AlN in the flat-layer P6_3/mmc-type hexagonal structure (planarity imposed), with Zn on 16.7% and Hf on 16.7% of cation sites, epitaxial constraint: wurtzite-phase (0001), biaxial strain -2%, single quasirandom configuration, Al$_{32}$Zn$_8$Hf$_8$N$_{48}$ / GGA-PBEsol (remark: the same calculation in HSE06 missed its lab check) / calculated band gap (counting any defect levels): 1.3 eV
AlN in the flat-layer P6_3/mmc-type hexagonal structure (planarity imposed), with Zn on 8.33% and Hf on 8.33% of cation sites, epitaxial constraint: wurtzite-phase (0001), biaxial strain +3%, single quasirandom configuration, Al$_{40}$Zn$_4$Hf$_4$N$_{48}$ / LDA (remark: the same calculation in HSE06 missed its lab check) / calculated band gap (counting any defect levels): 2.2 eV
GaN in the NaCl (B1) structure containing 4.17% beryllium and 4.17% titanium on the metal sites, 0 GPa, Ga$_{44}$Be$_2$Ti$_2$N$_{48}$ quasirandom supercell, single configuration / r2SCAN+rVV10 (remark: the same calculation in HSE06 missed its lab check) / calculated band gap (counting any defect levels): 1.4 eV
lanthanum-doped HfO$_2$ in the polar Pca2_1 phase, La on 6.25% of cation sites with compensating V_O on 1.56% of O sites, uniform switching through the tetragonal structure, (111) film, ε$_{biax}$ = -1%, one quasirandom Hf$_{30}$La$_2$O$_{63}$ cell / HSE06 on r2SCAN+rVV10 geometries (remark: the tetragonal structure is distorted) / calculated band gap (at the transition state): 5.3 eV
wurtzite AlN co-doped with Be (16.7% of cation sites) and Ti (16.7% of cation sites), 0 GPa, Al$_{32}$Be$_8$Ti$_8$N$_{48}$ quasirandom supercell, single configuration / HSE06 on r2SCAN+rVV10 geometries (remark: this method missed its lab check) / calculated band gap (counting any defect levels): 3.0 eV
polar Pca2₁ Hf$_{0.5}$Zr$_{0.5}$O$_2$ with cation-site Ta and anion-site N fractions of 12.5% and 6.25% respectively, 0 GPa, Hf$_{14}$Zr$_{14}$Ta$_4$O$_{60}$N$_4$ quasirandom supercell, single configuration / LDA (remark: not checked against measurements) / calculated band gap (counting any defect levels): 3.1 eV
Hf$_{0.5}$Zr$_{0.5}$O$_2$, tetragonal, S.G. P42/nmc, cation sites 6.25% Y and 6.25% P, 0 GPa, Hf$_{14}$Zr$_{14}$Y$_2$P$_2$O$_{64}$ quasirandom supercell, single configuration / HSE (remark: not checked against measurements; the tetragonal cell is distorted, and is tetragonal only on average) / calculated band gap (counting any defect levels): 5.8 eV
AbA BcB-stacked Janus bilayer WSSe (Se-W-S/S-W-Se), P = 1 GPa along the layer normal, ABC notation starting at the bottom, uppercase for anion sites / HSE06 on r2SCAN+rVV10 geometries (remark: not checked against measurements) / calculated band gap: 1.5 eV
bilayer of PtSSe (Se-Pt-S from the bottom) on PtSSe (S-Pt-Se from the bottom) in AbC AbC stacking, stacking sequence read from the bottom up, capital letters denote anions / HSE06 on r2SCAN+rVV10 geometries (remark: not checked against measurements) / calculated band gap: 1.7 eV
rutile cell of 16 TiO$_2$ formula units with 1 Ti replaced with Bi and 1 H inserted interstitially, energetically preferred among sampled configurations, mechanically free, P1 structure / HSE06 on r2SCAN+rVV10 geometries (remark: not checked against measurements; the rutile cell can't hold a distortion that may lower it) / calculated band gap: 2.5 eV
magnesium-doped Hf$_{0.5}$Zr$_{0.5}$O$_2$ in the polar Pca2_1 phase, Mg on 6.25% of cation sites with compensating V_O on 3.12% of O sites, uniform switching through the tetragonal structure, (111) film, ε$_{biax}$ = +2%, one quasirandom Hf$_{15}$Zr$_{15}$Mg$_2$O$_{62}$ cell / HSE06 on r2SCAN+rVV10 geometries (remark: the tetragonal structure is distorted) / calculated band gap (at the transition state): 5.5 eV
layered hexagonal (held flat) AlN with Mg on 16.7% of the cation sites and Si on 16.7% of the cation sites, clamped to the wurtzite phase's (0001) plane at +2% biaxial strain, one quasi-random Al32Mg8Si8N48 cell / HSE06 on r2SCAN+rVV10 geometries (remark: this method missed its lab check) / calculated band gap (counting any defect levels): 4.2 eV